Simulation summary

crystal	space group	system	method	remark	result	experiment
Ba2 O8 Sr4 Zr1	I4/mmm, tetragonal	-	SOGGA	-	directional harmonic mean hole mass ⟨1/mh*⟩⁻¹ 0.841 m_e	-
VTiSiGe3	C2	-	PET-OMAD-S (machine-learned potential)	-	cell volume per atom 14.4 Å^3/atom	-
Au1 Cu4 Sb1	F-43m, cubic	-	HSE06	-	wavenumber of the lowest-lying optical phonon at the Brillouin zone centre (negative if imaginary) 20.70 cm⁻¹	-
Ca2Pd3Cu	R-3m	on the lattice of Ca2Pd3Ag	r2SCAN+SOC	-	calculated E_gap 0.00 eV	-
Co3NiCu2Sn2	Fmmm	-	rVV10	-	magnetic moment per atom 0.15 μ_B/atom	-
Ca2 O7 Sb2	C2/m, monoclinic	-	r2SCAN+D3(BJ)	-	calculated smallest direct gap 3.340 eV	-
Mo1 Si6 Ta1 Zr1	P2, monoclinic	-	HSE06	-	density of electronic states g(E) within roughly 0.2 eV on either side of the Fermi level 0.235 states/eV per atom	-
Au1 Ga1 Te2	I-42d, tetragonal	-	LDA	-	cell volume per atom 28.6 Å^3/atom	-
SbAsO4	I41/a	-	BEEF-vdW	-	heat of formation -1.21 eV per atom	-
LiNbO3-type ZnTiO3	R3c, rhombohedral	-	r2SCAN	-	static dielectric constant ε0 33.5	ZnTiO3 (R-3): static permittivity 21 (ceramic, at microwave frequency)
N2 O1 Zr2	I4/mmm, tetragonal	+1.6% biaxial strain parallel to (001), zero out-of-plane strain	LDA (VWN)	-	calculated E_gap 1.42 eV	-
C1 Hf1 In1 Sc2	P4/mmm, tetragonal	+1.5% strain applied along the [110] axis	r2SCAN	-	density of electronic states g(E) within roughly 0.2 eV on either side of the Fermi level 0.395 states/eV per atom; strain energy Es 2.682 meV atom⁻¹; uniaxial stress (tension positive) 3.054 GPa	-
Au4Ge4Bi3Sb	P3m1	-	BEEF-vdW	-	calculated E_gap 0.00 eV	-
zinc-blende ZnS	-	-1% strain applied along the [001] axis	PET-MAD-S 1.6 (machine-learned potential)	-	strain energy Es 0.296 meV atom⁻¹; uniaxial stress (tension positive) -0.518 GPa	-
MgHg5Se4Te2	P3m1	-	PET-MAD-S 1.6 (machine-learned potential)	without LO-TO splitting	highest Γ-point phonon frequency 258 cm⁻¹	-
Al3 Co4 Ti1	I4/mmm, tetragonal	-	PBEsol+DMFT	-	max. long-lived d moment (PM state) 0.240 μB; highest instantaneous on-site magnetic moment of the d electrons 1.580 μB; m*/m_band 1.483	-
Bi1 In4 Ni1	P4/mmm, tetragonal	-	LDA	-	bulk modulus 65 GPa	-
Pt1 Ru2	R32, rhombohedral	-	PBEsol+DMFT	-	calculated E_gap 0.00 eV	-
Mg1 Mo1 Ti2	P4/mmm, tetragonal	-	HSE06	without LO-TO splitting	highest Γ-point phonon frequency 310 cm⁻¹	-
C3 Hf4 N1	Pm-3m, cubic	-	HISS	-	density of electronic states g(E) within roughly 0.2 eV on either side of the Fermi level 0.114 states/eV per atom	-
ZrW2SSe5	P3m1	-	HSE06	-	calculated E_gap 0.00 eV	-
MgSn5Te6	C2/m	-	PBEsol	-	cell volume per atom 30.3 Å^3/atom	-
Mg1 Ni3 Sc4	Im-3m, cubic	-	r2SCAN	-	calculated density 4.643 g/cm^3; mean nearest-neighbour (NN) spacing 2.806 Å; a-axis lattice constant 6.479 Å; average distance between Mg and its 8 nearest neighbours 2.806 Å; average distance between Ni and its 8 nearest neighbours 2.806 Å	-
Ca2 In4 Ni1 Pt1	Amm2, orthorhombic	-	PBEsol	without LO-TO splitting	highest Γ-point phonon frequency 196 cm⁻¹	-
Pb4 S5 Zn1	I-4m2, tetragonal	-	r2SCAN	-	cell volume per atom 31.5 Å^3/atom	-
Ga1 In3 Pd6 Tl2	Cmmm, orthorhombic	-	HSE12s	-	calculated E_gap 0.00 eV	-
RuCuAl4	P4/mcc	-	HSE06	doubtful; without LO-TO splitting	highest Γ-point phonon frequency 413 cm⁻¹	-
Li2NaTa3O9	P-3m1	-	HSE06	-	calculated E_gap 3.72 eV	-
Cu1 P2 Zr1	P4/nmm, tetragonal	-	MACE-MPA-0 (machine-learned potential)	-	wavenumber of the lowest-lying optical phonon at the Brillouin zone centre (negative if imaginary) 89.47 cm⁻¹	-
Be3ZnSe4	P-43m	-	GFN1-xTB (tight binding)	-	wavenumber of the lowest-lying optical phonon at the Brillouin zone centre (negative if imaginary) 112.0 cm⁻¹	-
LiZnAs	P63mc	-	r2SCAN	-	cell volume per atom 16.6 Å^3/atom	-
Ir2O3	R-3c	-	HSE06	-	CBM effective mass 1.85 m_e	-